CsCl-type USb, (110)-oriented surface, 15.6 Å slab
functional: rVV10
surface energy per unit area: 1.0 J m⁻²

Ti3Mo2Pt (Cmmm), (010)-oriented surface, 13.2 Å slab
functional: EAM (force field)
surface energy per unit area: 1.7 J m⁻²

CsRbPtC2 (P3m1), (11-20)-oriented surface, 8.2 Å slab
functional: LDA
remark: doubtful: it includes the strain energy of another functional's geometry
surface energy per unit area: 0.4 J m⁻²

Pt6Ni5Zn (Immm), (001) surface, 17.2 Å film
functional: PET-OMat-S (machine-learned potential)
surface energy per unit area: 2.1 J m⁻²

Au4Si (C2221), (001)-oriented surface, 11.7 Å slab
functional: GGA-PBEsol
surface energy per unit area: 0.9 J m⁻²

Ir3Zn (I4/mmm), (100)-oriented surface, 9.6 Å slab
functional: PET-OMAD-S (machine-learned potential)
surface energy per unit area: 2.6 J m⁻²

SrRuP (P4/nmm), (100)-oriented surface, 8.0 Å slab
functional: SevenNet-0 (machine-learned potential)
surface energy per unit area: 0.8 J m⁻²

MnCO3 (P2/c), (010)-oriented surface, 14.3 Å slab
functional: GGA-PBEsol
remark: not the ground state
surface energy per unit area: 0.7 J m⁻²

Ti3AuAl2 (Cmmm), (010) surface, 11.7 Å film
functional: HSE
remark: doubtful: it includes the strain energy of another functional's geometry
surface energy per unit area: 2.0 J m⁻²

ScBiO3 (P21/c), (001)-oriented surface, 3.8 Å slab
functional: HISS
remark: doubtful: it includes the strain energy of another functional's geometry
surface energy per unit area: 0.4 J m⁻²

Ti5TaIn4 (P4/mmm), (101)-oriented surface, 11.7 Å slab
functional: HSE
remark: doubtful: it includes the strain energy of another functional's geometry
surface energy per unit area: 1.8 J m⁻²

YLuS3 (Cmcm), (110) surface, 14.3 Å film
functional: mBEEF
remark: doubtful: it includes the strain energy of another functional's geometry
surface energy per unit area: 1.0 J m⁻²

Zr2CoGe (P21/m), (010)-oriented surface, 11.2 Å slab
functional: MACE-MPA-0 (machine-learned potential)
surface energy per unit area: 1.8 J m⁻²

Zr2IrP (P21/m), (010)-oriented surface, 7.6 Å slab
functional: LDA
remark: doubtful: it includes the strain energy of another functional's geometry
surface energy per unit area: 2.3 J m⁻²

WCo2Al (P4/mmm), (110)-oriented surface, 9.6 Å slab
functional: WC
remark: doubtful: it includes the strain energy of another functional's geometry
surface energy per unit area: 3.0 J m⁻²

Ni2AuSn4 (R-3m), (11-20) surface, 10.5 Å film
functional: HSE
remark: doubtful: it includes the strain energy of another functional's geometry
surface energy per unit area: 0.9 J m⁻²